Computed values

formula, system, theory, remark, ¹⁷O QCC (C_Q) [MHz]
low-density a-InGaZnO4 model with ρ = 5.53 g·cm⁻³, "O atom (bonded to 2 Ga and 2 Zn at 1.82 to 2.09 Å), defect-free, quenched sample 3", r2SCAN with semicore states, "such values missed their lab check; a learned potential made the glass; the sign means little, as η is near 1", -2.71